Compound	System	Theory	Remark	Result
hydroxylated α-Al2O3(1-102), with 4.1 terminal OH and 4.1 bridging OH per nm²	surface Al atom (bonded to 5 O, and to N of the adsorbate; 1.6 Å below the adsorbate-free surface's top heavy atom) beside intact adsorbed aniline, coverage 0.82 per nm²	PBEsol ΔSCF on r2SCAN+rVV10 geometries	its calibration, in a metal, may not carry over	core-level Al 2p3/2 binding energy (from the vacuum level of the adsorbate-free surface, calibrated to one measured line) 78.71 eV
AlN(0001), with three F for every four top Al atoms	surface Al atom (bonded to F and 3 N; 1.7 Å below the adsorbate-free surface's top heavy atom; one of 3 alike) beside intact adsorbed ZnEt2, coverage 1.00 per nm²	PBEsol ΔSCF on r2SCAN+rVV10 geometries	its lab check passed, but had no case like this; the slab has an unscreened polarization field; the slab's own field lowers the top's lines by roughly 0.55 eV against the substrate's; its calibration, in a metal, may not carry over; at best metastable, as a reacted form is lower; a bond of the surface opens	core-level Al 2p3/2 binding energy (from the vacuum level of the adsorbate-free surface, calibrated to one measured line) 79.54 eV
Al(111) (clean surface)	surface Al atom (bonded to 9 Al, and to Cl of the adsorbate; 0.1 Å above the adsorbate-free surface's top heavy atom) beside reacted Si2Cl6 (split into Cl5Si2 (on Al) and Cl (on Al)), surface coverage 0.91 nm⁻²	RPBE ΔSCF on r2SCAN+rVV10 geometries	its lab check passed, but had no case like this; other products may be lower	core-level Al 2p3/2 binding energy (from the Fermi level, calibrated to one measured line) 72.99 eV; core-level Al 2p3/2 binding-energy shift (relative to the substrate's own line) 0.34 eV